Calculated properties

Within PBEsol, NiAs-type chromium monoselenide (shear strain of +5.4% between the [11̄00] and [0001] directions) (remark: not the ground state) is found to have a calculated VBM–CBM gap of 0.00 eV. švenekite (monocalcium arsenate) was studied in HSE06@PBE, where its calculated VBM–CBM gap equals 5.68 eV. Within HSE06, BiSb₃SeTe₅ in Cm, monoclinic (-4.5% biaxial strain parallel to (100)) is found to have a calculated VBM–CBM gap of 0.00 eV. Within r2SCAN+rVV10, Ti4CN3 in Cmmm is found to have a calculated VBM–CBM gap of 0.00 eV.